SrSc2In3(101) slab (P4/mmm), 6.9 Å slab by GGA-PBEsol -> density of states N(E) averaged over approximately EF ± 0.2 eV 0.853 states/eV per atom
CrRu2Zn (P4/mmm) by HISS -> density of states N(E) averaged over approximately EF ± 0.2 eV 0.310 states/eV per atom, mean carrier speed at the Fermi energy 7.045 10⁵ m/s
AgSnBi(11-20) slab (R-3m), 9.0 Å slab by r²SCAN+SOC -> density of states N(E) averaged over approximately EF ± 0.2 eV 0.445 states/eV per atom
NiAgSe3, (010) film, about 12 Å thick (on the ordered crystal's own axes), with Te for the outermost Se by GGA-PBEsol -> density of states N(E) averaged over approximately EF ± 0.2 eV 0.652 states/eV per atom